According to OFR2, SrPtSb2 (space group Cmmm) has a volume of 27 Å³ per atom. At the DFT-PBEsol level, cubic GaLi3 (space group Fm-3m, no. 225) (biaxially strained by -2.4% in the (110) plane) shows a volume of 15 Å³ per atom. At the DFT-PBEsol level, tetragonal Ga4P2AsSb (space group P-42m, no. 111) (remark: doubtful: the gap is so narrow that the bands may be inverted) shows a mean electron effective mass of 0.04 electron masses. At the vdW-DF-cx level, tetragonal GaAg2SrSi (space group I4mm, no. 107) shows a density of states within about 0.2 eV of the Fermi level of 0.379 states/eV per atom. At the hybrid DFT (HSE06) level, tetragonal cadmium selenide (CdSe) (space group I4/m, no. 87) shows a calculated band gap of 1.7 eV. When CdSe (P63mc) is measured, the band gap is 1.75 eV (298 K). According to DD-r²SCANH, tetragonal krypton dichloride (KrCl2) (space group P42/mnm, no. 136) has a calculated smallest direct gap of 7.768 eV. At the DFT (LDA) level, rhombohedral CrV4 (space group R-3m, no. 166) shows a volume of 12 Å³ per atom. According to r²SCAN0, rhombohedral Ag2KAsCl6 (space group R-3, no. 148) has a calculated smallest direct gap of 5.271 eV. According to hybrid DFT (HSE06), trigonal Al2Cu3Ag (space group P3m1, no. 156) has a density of states within about 0.2 eV of the Fermi level of 0.248 states/eV per atom. At the DFT-PBEsol level, tetragonal lead titanate (space group P4mm, no. 99) (+3% shear deformation between [110] and [001]) (remark: doubtful: it relaxed to a cell whose proportions differ from the given one's by over 8%) shows a lowest optical phonon at the zone centre (negative if imaginary) of 94.41 cm⁻¹. According to PET-MAD-S 1.6 (machine-learned potential), cubic AlInTlAgF6 (space group F-43m, no. 216) has a highest zone-centre vibration of the computed cell of 561.1 cm⁻¹. At the DFT (r2SCAN) level, tetragonal CoYP2 (space group I-4m2, no. 119) shows a volume of 16 Å³ per atom. According to MACE-MPA-0 (machine-learned potential), tetragonal AlCu2W (space group P4mm, no. 99) (remark: without LO-TO splitting) has a highest zone-center phonon frequency of 273 cm⁻¹. According to MS-B86bl, rhombohedral HgPb4S3Se2 (space group R3m, no. 160) has a calculated band gap of 0.8 eV. At the rigid-ion Morse (force field) level, orthorhombic Zn2MgO3 (space group Immm, no. 71) (remark: doubtful: it relaxed to a cell whose proportions differ from the given one's by over 8%) shows a volume of 10 Å³ per atom. At the PET-MAD-S 1.6 (machine-learned potential) level, trigonal Ag2NaTlSe2 (space group P-3m1, no. 164) shows a volume of 24 Å³ per atom.